First-principles data

When AlGa3Ti4 (space group #47) is calculated with DFT (r2SCAN), the temperature coefficient of resistance (TCR) at room temperature is 0.38 % per K, the specific electrical resistance at 77 K is 2.0 μΩ·cm, the 300 K resistivity of a 8 nm line along the most conductive of the three axes is 25 μΩ·cm, the current-weighted electron mean free path at room temperature is 6.7 nm, the Drude scattering time τ at room temperature is 13 fs and the electronic heat conductivity λ_e at room temperature by the Wiedemann–Franz–Lorenz law is 45 W/(m·K).
We ran DFT (r2SCAN) on Ge4Ni6Y (space group #187) and found that its temperature coefficient of resistance (TCR) at room temperature is 0.37 % per K, its specific electrical resistance at 77 K is 5.5 μΩ·cm, its 300 K resistivity of a 8 nm line along the most conductive of the three axes is 38 μΩ·cm, its current-weighted electron mean free path at room temperature is 6.4 nm, its Drude scattering time τ at room temperature is 14 fs and its electronic heat conductivity λ_e at room temperature by the Wiedemann–Franz–Lorenz law is 20 W/(m·K).
We ran DFT (r2SCAN) on AlCoNiSc2 (space group #44) and found that its temperature coefficient of resistance (TCR) at room temperature is 0.37 % per K, its specific electrical resistance at 77 K is 3.3 μΩ·cm, its 300 K resistivity of a 8 nm line along the most conductive of the three axes is 17 μΩ·cm, its current-weighted electron mean free path at room temperature is 4.9 nm, its Drude scattering time τ at room temperature is 11 fs and its electronic heat conductivity λ_e at room temperature by the Wiedemann–Franz–Lorenz law is 30 W/(m·K).
We ran DFT (r2SCAN) on DyPdIn (space group P-62m) and found that its temperature coefficient of resistance (TCR) at room temperature is 0.34 % per K, its specific electrical resistance at 77 K is 11 μΩ·cm, its 300 K resistivity of a 8 nm line along the most conductive of the three axes is 36 μΩ·cm, its current-weighted electron mean free path at room temperature is 4.0 nm, its Drude scattering time τ at room temperature is 6.2 fs and its electronic heat conductivity λ_e at room temperature by the Wiedemann–Franz–Lorenz law is 13 W/(m·K).